Simulation summary

Calculations on Y$_2$MnNi$_4$Sb$_3$ [P-4m2] with r2SCAN yield a formation energy from the elements of -0.6 eV atom⁻¹.

With HSE06, we obtain for double perovskite Cs$_2$CuBiCl$_6$ a formation energy from the elements of -1.4 eV atom⁻¹.

Calculations on Pd2Au2Al [I4/mmm] with WC (remark: doubtful: it includes the strain energy of another functional's geometry) yield a formation energy from the elements of -0.5 eV atom⁻¹.

Calculations on FePt$_3$Mg$_2$ [P4/mmm] with LDA (remark: doubtful: it includes the strain energy of another functional's geometry) yield a formation energy from the elements of -0.5 eV atom⁻¹.

With r²SCAN+D3(BJ), we obtain for AlBiS [C2/m] a formation energy from the elements of -0.6 eV atom⁻¹.

With LDA, we obtain for AlB$_3$P$_4$ [R3m] (remark: doubtful: it includes the strain energy of another functional's geometry) a formation energy from the elements of -0.3 eV atom⁻¹.

With HSE06, we obtain for Ga$_3$Al$_2$PSb$_4$ [R3m] (remark: doubtful: it includes the strain energy of another functional's geometry) a formation energy from the elements of -0.3 eV atom⁻¹.

Calculations on Al$_2$SnGeSb$_2$Te$_8$ [Pm] with r²SCAN+rVV10 yield a formation energy from the elements of -0.2 eV atom⁻¹.

Calculations on AsSb$_3$S$_3$Te$_3$ [Pm] with rMS-RPBEl (remark: doubtful: it includes the strain energy of another functional's geometry) yield a formation energy from the elements of 0.0 eV atom⁻¹.

Calculations on MoIrCo$_6$ [P4/mmm] with PBEsol yield a formation energy from the elements of 0.0 eV atom⁻¹.

Calculations on Au2Al2C3 [R3m] with r2SCAN yield a formation energy from the elements of 0.8 eV atom⁻¹.

Calculations on Ba2CoPtN [P4/mmm] with TM (remark: not the ground state; doubtful) yield a formation energy from the elements of -0.4 eV atom⁻¹.

Calculations on La$_2$TiN$_2$Te$_2$ [I4/mmm] with SCAN+rVV10 yield a formation energy from the elements of -1.8 eV atom⁻¹.

With PET-OMAD-S (machine-learned potential), we obtain for Sr$_3$Au$_2$Sn$_3$Pb [P1] (P1 ordered phase, 50% dissimilar pairs) a formation energy from the elements of -0.6 eV atom⁻¹.

Calculations on TaCoNiGa [F-43m] with HSE06 (remark: doubtful: a missing or small moment may come from starting with too little spin, or none) yield a formation energy from the elements of -0.2 eV atom⁻¹.

With GAM, we obtain for Sr2Au2PAs [P-6m2] a formation energy from the elements of -0.5 eV atom⁻¹.

Calculations on ScO$_2$ [Fm-3m] with vdW-DF2 yield a formation energy from the elements of -3.0 eV atom⁻¹.

Calculations on Sc2BiS [R-3m] with BLYP (remark: doubtful: it includes the strain energy of another functional's geometry) yield a formation energy from the elements of -1.2 eV atom⁻¹.

Calculations on NbCu$_2$CoAl$_2$ [Pmma] with SevenNet-0 (machine-learned potential) yield a formation energy from the elements of -0.3 eV atom⁻¹.

In experiments on SiO2 (alpha, P3121), the formation enthalpy is -910.94 kJ/mol, or -3.1471 eV/atom (298 K). Calculations on fluorite-type SiO$_2$ with PBEsol+D3(BJ) yield a formation energy from the elements of -1.8 eV atom⁻¹.

Calculations on Pb$_2$CoPO$_6$ [Fm-3m] with MS-B86bl yield a formation energy from the elements of -1.1 eV atom⁻¹.

Calculations on Au$_5$Zn [P-62m] with r2SCAN yield a formation energy from the elements of -0.1 eV atom⁻¹.

Calculations on MgPt4PdSb [P4/mmm] with HSE06 (remark: doubtful: it includes the strain energy of another functional's geometry) yield a formation energy from the elements of -0.7 eV atom⁻¹.

With r2SCAN, we obtain for YSc$_2$SnC [P4/mmm] a formation energy from the elements of -0.9 eV atom⁻¹.